r²SCAN+rVV10 gives Ca₃Pm₃TlSnN₂ [R3̄m, no. 166] a volume of 23.8 A^3/atom.